compound; symmetry; functional; remark; bulk over shear modulus; longitudinal sound speed [km/s]; transverse sound speed [km/s]; mean sound speed [km/s]; Debye temperature [K]; minimum lattice thermal conductivity [W/(m K)]; observed
Mn6Ga2C; P4/mmm; DFT-r2SCAN; metallic, and in good metals electrons carry most of the heat; 1.50; 5.32; 3.16; 3.50; 440; 1.2; -
Ge1 Li1 O5 Ta1; #14; DFT-r2SCAN; -; 2.01; 5.85; 3.20; 3.57; 457; 1.3; -
Sr-Ca-Zn-Ga compound SrCaZn2Ga2; #164; DFT-r2SCAN; metallic, and in good metals electrons carry most of the heat; 1.26; 4.53; 2.81; 3.10; 327; 0.71; -
La2Ir3PtSi4; P-4m2; DFT-r2SCAN; metallic, and in good metals electrons carry most of the heat; 2.63; 4.89; 2.46; 2.76; 315; 0.80; -
Sr2ZnAs2 (strontium zinc arsenide); #72; r²SCAN+rVV10; -; 1.76; 4.28; 2.43; 2.70; 270; 0.57; -
ZnTiO3 (zinc titanium oxide); #36; DFT-r2SCAN; -; 2.51; 7.11; 3.63; 4.06; 552; 1.7; -
BaO (barium oxide); #223; r²SCAN+rVV10; -; 7.51; 3.66; 1.23; 1.40; 131; 0.34; BaO (rock salt, Fm-3m): longitudinal speed of sound 4.528 km/s (296 K, adiabatic, Hill average of single-crystal constants, ultrasonic pulse), transverse speed of sound 2.436 km/s (single crystal, 298 K, Hill average from single-crystal constants, ultrasonic pulse), Debye temperature 290.9 K (298 K, from elastic constants, Hill average of single-crystal elastic constants, ultrasonic pulse)
Au4In2SnSb (gold indium tin antimonide); #69; DFT-r2SCAN; metallic, and in good metals electrons carry most of the heat; 5.58; 2.93; 1.12; 1.26; 133; 0.36; -
C8H5LiO4; #14; r²SCAN+rVV10; -; 1.97; 4.78; 2.63; 2.93; 416; 1.3; -
rock-salt NdN; -; DFT-r2SCAN; -; 1.43; 6.09; 3.66; 4.05; 468; 1.1; Debye temperature 300 K
Sc-Fe-Ga compound Sc2Fe3Ga4; #69; DFT-r2SCAN; metallic, and in good metals electrons carry most of the heat; 2.25; 5.11; 2.70; 3.02; 361; 0.94; -
Rh-Ir-Zn compound Rh6IrZn; #123; DFT-r2SCAN; metallic, and in good metals electrons carry most of the heat; 1.92; 5.82; 3.23; 3.60; 447; 1.2; -
Na4Mn2O5 (sodium manganese oxide); #70; r²SCAN+U; -; 1.53; 6.79; 4.01; 4.44; 579; 1.6; -
Ca3NbN3 (calcium niobium nitride); #63; DFT-r2SCAN; -; 1.79; 6.51; 3.68; 4.10; 474; 1.2; -
Ba-Sr-Sn compound BaSrSn4; #10; DFT-r2SCAN; metallic, and in good metals electrons carry most of the heat; 1.73; 3.45; 1.97; 2.19; 200; 0.39; -
AgZn2BO4; I-42m; DFT-r2SCAN; -; 3.37; 6.05; 2.79; 3.14; 429; 1.4; -